Within r²SCAN, intermetallic TmTa2Pt15Sn2 (space group R-3m) is found to have an E_f of -0.68 eV per atom. alpha-LiUO2(AsO4) was studied in r²SCAN+rVV10, where its E_f equals -2.43 eV per atom. Zr4PbB2N2 (space group P-6m2) was studied in GGA-PBEsol, where its E_f equals -1.23 eV per atom. Within r²SCAN, Y2PdGe6 (space group C2/m) is found to have an E_f of -0.62 eV per atom. Zn8Ge6IrNbO24 (space group P-1) was studied in r²SCANh, where its E_f equals -1.71 eV per atom. the lithium platinum molybdenum oxide Li12PtMo5O24 (space group P1) was studied in HSE, where its E_f equals -1.95 eV per atom. the strontium magnesium arsenide SrMg2As2 (space group P-3m1) was studied in r²SCAN, where its E_f equals -1.16 eV per atom. Within r²SCAN+rVV10, the cesium potassium magnesium fluoride CsKMg2F6 (space group Cmcm) is found to have an E_f of -3.56 eV per atom. the zinc indium oxide Zn2In2O5 (space group R3m) was studied in HSE, where its E_f equals -1.51 eV per atom. Within HSE, the copper magnesium tungsten oxide Cu4Mg3WO8 (space group R-3m) is found to have an E_f of -1.75 eV per atom. Within r²SCAN, the zirconium copper antimonide ZrCuSb (space group F-43m) is found to have an E_f of -0.20 eV per atom. Within r²SCAN, In2Si2O5 (space group Iba2) (ISPIN = 1) is found to have an E_f of -2.24 eV per atom. Within GGA-PBEsol, intermetallic Cs2PtCd (space group P-3m1) is found to have an E_f of -0.07 eV per atom. the yttrium manganese silicide Y2MnSi4 (space group Amm2) was studied in r²SCAN, where its E_f equals -0.55 eV per atom. Within r²SCAN, Y2GeSi (space group P2_1/m) is found to have an E_f of -0.93 eV per atom. the vanadium aluminum carbide V2Al3C (space group P6_3/mmc) was studied in r²SCAN+rVV10, where its E_f equals -0.36 eV per atom.